First-principles data

Sc substituting for Sn in rutile SnO$_2$ (charge 0, spin 1/2, about Cs symmetry, nucleus: Sn with 6 O at 2.01 to 2.18 Å, 2.18 Å from the atom with the most spin) was studied in r2SCAN on HSE06 geometries (remark: the isotropic part lacks core polarization), where its a$_{iso}$(¹¹⁹Sn) equals 122 MHz and its anisotropic part (A∥ − a)/2 of the ¹¹⁹Sn hyperfine interaction equals 4.89 MHz.